m-ZrO2, N_i center, total spin moment of 0 μB in the +5 charge state and 1 μB in the +4 charge state, with a metastable structure in the +5 charge state by HISS (remark: a lower electronic state was found; one charge is never the lowest (negative U); an unsure charge correction; such values missed their lab check) -> luminescence band width at 0 K for capture of an electron by the defect with charge +5 0.59 eV
freestanding (110)-oriented film of rocksalt GaN (Fm-3m, 10 cation layers thick), 2×2 supercell, 3 H2O adsorbed on each surface per 50 Å² cell by r²SCAN+rVV10 (remark: not checked against measurements; the film's outer layers changed phase; sensitive to the arrangement of H; the k-mesh can miss a band edge) -> ionization energy averaged over both surfaces 3.88 eV, depth of the conduction band minimum below the vacuum level, averaged over both faces 1.92 eV, calculated VBM–CBM gap (counting any surface states) 2.0 eV
adsorbate-free Co (0001) facet, surface Co atom (bonded to H and 9 Co; level with the adsorbate-free surface's top heavy atom; one of 2 alike) beside the adsorbed product of the step B2H6 → H* + B2H5* (B2H6 dissociates at its B-H bond), surface coverage 1.19 nm⁻² by r²SCAN on r²SCAN+rVV10 geometries (remark: the product may have lower forms) -> initial-state Bader charge of Co (no core hole) 0.06 e, QTAIM charge of Co in the presence of the core hole, including the hole's charge -0.06 e, ground-state spin moment on the cobalt atom 1.82 μ_B, Co local magnetic moment (spin part, with core hole) 0.48 μ_B
tetragonal rutile SnO2, Ir_Sn center, charge +1, spin 1, about D2h symmetry, nucleus: Sn with 6 O at 2.06 to 2.07 Å, 4.77 Å from the atom with the most spin, mean of 4 alike by HSE (remark: the isotropic part lacks core polarization) -> ¹¹⁹Sn isotropic hyperfine parameter 2.13 MHz, ¹¹⁹Sn dipolar hyperfine coupling T (A∥ = a_iso + 2T) -0.23 MHz
hydroxylated m-HfO2(-111) with 2.3 terminal and 2.3 bridging OH per nm², reaction O-H* + NbF5 → O-NbF4* + HF (first ligand exchange), simulation box cross-sectional area: 1.31 nm2 by r²SCAN+rVV10 (remark: this method missed its lab check on barriers; other bonds change too) -> barrier height ΔE‡ referenced to the adsorbed reactant state 1.11 eV, overall energy barrier including desorption (largest rise from any state to a subsequent one) 1.40 eV
one adsorbed Rh atom at an A-type step (square microfacet) of Rh(111) with an alternating Rh–Zn step edge by transition-state theory on r²SCAN+rVV10 with PBEsol's prefactor (remark: this method missed its lab check on barriers; the slab's magnetism may be an artefact; the added element's arrangement is assumed; the prefactor is assumed, and may be tenfold off) -> terrace site-to-site jump frequency per path at 25 °C 1.7e+09 s⁻¹, terrace site-to-site jump frequency per path at 100 °C 8.4e+09 s⁻¹, terrace site-to-site jump frequency per path at 250 °C 5.3e+10 s⁻¹
initially bare W(110), then modified (added Cl: 7.1 per nm²), recoil ejection of WCl2 from the surface, kick along the outward normal to the group WCl2 as a whole with ligands that it shared with its neighbours, which has 10 W-W and 4 Cl-W bonds to the surface and whose W lies 1.93 Å below the highest atom, 0.85 nm² cell at 0 K, one trajectory after a recoil of 11.87 eV by r²SCAN molecular dynamics -> potential energy gain after 17.2 fs 1.52 eV, potential energy gain after 36.1 fs 3.30 eV, potential energy gain after 60.17 fs 5.10 eV, potential energy gain after 84.88 fs 6.47 eV, potential energy gain after 114.19 fs 8.02 eV, potential energy gain after 154.38 fs 9.15 eV
clean 4H-SiC(11-20) after uptake of 7.5 HF/nm², removal of one surface atom as SiF4(g), periodic surface cell, 1.07 nm² in area by r²SCAN+rVV10 (remark: not checked against measurements; an upper bound) -> energy required for removal at the least strongly held site found, any ligands being taken from the surface 9.96 eV
the reaction AlI3* → AlI2* + I* on Al/Ni-terminated NiAl(110) precovered with 3.7 (Cp) per nm², 1.64 nm² cell by harmonic transition-state theory on RPBE//rev-vdW-DF2 (remark: the barrier may be too high, as the path starts above the reactants' lowest state; the saddle has no imaginary mode on a rigid slab; any barrier to entering the layer is left out; may be too fast, as any rise to the separated fragments isn't counted) -> log10 γ (reaction probability per gas-phase collision with the surface, no blocking by the layer, 300 °C) -19.0
NaCl-type AlN with 8.33% Be and 8.33% Si substitution on the cation sublattice, zero stress, one Al40Be4Si4N48 special quasirandom structure (SQS) by r²SCAN+rVV10 -> average volume per cation 16.08 Å3
gaseous BMe2(dmae), name: (2-dimethylaminoethoxy)dimethylborane by binary-encounter-Bethe (BEB) theory on G0W0 levels//ωB97X-D3(BJ) (remark: this method missed its lab check) -> peak electron-impact total ionization cross section (TICS) 24.2 Å²
SiHCl3 adsorbed on bare bixbyite In2O3(111), coverage 0.56 per nm², intact by RPBE-D3//r²SCAN+rVV10 (remark: not checked against measurements; at best metastable, as a reacted form is lower in r2SCAN+rVV10) -> ΔE_ads (negative means binding) -0.82 eV
c-BN, Mg_B–Mg_B complex, charge -1, spin 1/2, about C2v symmetry, nucleus: Mg with 4 N at 1.82 to 1.86 Å, part of the defect, 1.86 Å from the atom with the most spin, mean of 2 alike by DD-PBE0 on HSE06 geometries -> magnesium-25 quadrupole coupling constant eQV_zz/h 16.9 MHz, Voronoi spin population of the atom 0.016 electrons
Al(111) (clean surface), ordered monolayer of the thiol C12H10S (R-SH → RS* + ½ H2, R = biphenyl-4-yl), 3.63 molecules per square nanometre, with 1 in the computational cell by rev-vdW-DF2 (remark: not checked against measurements; a thicker slab binds a little more weakly) -> monolayer formation energy per molecule from the uncoated substrate and the vapor (negative values favorable) -1.85 eV, reaction energy per unit area relative to the uncoated surface and gas-phase molecules (negative = favorable) -6.7 eV/nm²
Cr3Si (Pm-3n), randomly placed Si atoms on Cr sites, defect concentration 6.2 per 100 sites overall, 8% on the Cr sublattice, FM starting configuration, frozen lattice, orientationally averaged, 1/ρ = 1/ρ_↑ + 1/ρ_↓ by r²SCAN + Kubo-Greenwood on PBEsol geometries (remark: spin mixing could raise it; some moments ended antiparallel, which may not be the lowest order; this functional tends to overestimate metals' moments) -> residual resistivity ρ_0 76.7 micro-ohm cm, ρ_res/c (c = defect concentration) 12 μΩ cm per % of sites
Zn2SnO4 (P4122) with 6.25% of the Zn sites occupied by W (1.5×10²¹ cm⁻³), neutral dopants periodically arranged on sites of symmetry 2 with 6-fold oxygen coordination, undoped lattice constants from r2SCAN, SOC omitted by HSE06 on r²SCAN geometries (remark: not checked against measurements) -> Fermi energy measured from the bottom of the conduction band for rigid filling of the undoped host bands with as many electrons 1.385 eV, Fermi-level density of states N(E_F) for the same number of electrons in rigid host bands 2.2e+21 per eV per cm³